Formula, Symmetry, System, Method, Remark, Result
V8Ru, "I4/mmm, no. 139", "(101) slab, 8.4 Å slab", HSE06, doubtful: it includes the strain energy of another functional's geometry, surface formation energy 2.96 J m⁻²
Hf2NiZnN, "P4/nmm, no. 129", "(101) slab, 13.0 Å slab", PBEsol, -, work function Φ 4.25 eV